Calculated properties

AuTe2I [No. 51] (+1.5% biaxial strain in the (010) plane) was studied in DFT-r2SCAN, where its longest Au–neighbour distance in the first coordination sphere equals 2.712 Å and its out-of-plane strain normal to (010) equals -0.740 %.

Ni3Au [No. 44] (+1.5% biaxial strain in the (010) plane) was studied in DFT-PBEsol, where its longest Au–neighbour distance in the first coordination sphere equals 2.707 Å and its out-of-plane strain normal to (010) equals -1.246 %.

AuCuHg2Si2 [F222] (at 15 GPa) was studied in DFT-PBEsol, where its longest Au–neighbour distance in the first coordination sphere equals 2.730 Å and its ΔV/V equals -10.19 %.

AuIn4 [C2/m] (+2% biaxial strain in the (100) plane) was studied in DFT-PBEsol, where its longest Au–neighbour distance in the first coordination sphere equals 2.822 Å and its out-of-plane strain normal to (100) equals -2.520 %.

Within DFT-PBE, CoAuSe4 [No. 14] (-2% biaxial strain in the (001) plane) is found to have a longest Au–neighbour distance in the first coordination sphere of 2.915 Å and an out-of-plane strain normal to (001) of 1.855 %.

AuPb2Sn2 [No. 37] (-1% biaxial strain in the (001) plane) was studied in DFT-r2SCAN, where its longest Au–neighbour distance in the first coordination sphere equals 3.010 Å and its out-of-plane strain normal to (001) equals 1.151 %.

AuCuSn2 [P-3m1] (+3% biaxial strain in the (0001) plane) was studied in DFT-PBEsol (remark: doubtful), where its longest Au–neighbour distance in the first coordination sphere equals 2.877 Å.

AuAg2CuIn12 [No. 25] was studied in DFT-r2SCAN, where its longest Au–neighbour distance in the first coordination sphere equals 2.989 Å.